Crystal; System; Method; Remark; ν_min(Cl) (lowest of 3 modes, fixed host) [1/cm]; Cl local vibrational mode (LVM) frequency, middle of three, host frozen [1/cm]; Cl vib. freq. (fixed host, max. of 3 modes) [1/cm]
subsurface interstitial Cl under the Si-terminated tetragonal MoSi2(112) surface; 1.2 Cl atoms/nm², most stable site 2.15 to 4.3 Å deep; rev-vdW-DF2; metastable, as a structure with a displaced host atom lies over 1 eV lower; 275; 351; 460
Cl adsorbed on Pd(100); 1.6 Cl atoms/nm², most stable site; rev-vdW-DF2; -; 108; 111; 184
atomic Cl on the Al/Ni-terminated NiAl(110) surface; 1.4 Cl atoms/nm², most stable site; rev-vdW-DF2; -; 81; 100; 217
Cl incorporated interstitially just under the mixed Al–Sc termination of Al3Sc(111); 1.1 Cl atoms/nm², most stable site 2.15 to 4.3 Å deep; rev-vdW-DF2; a host atom moved far off its site; 181; 213; 263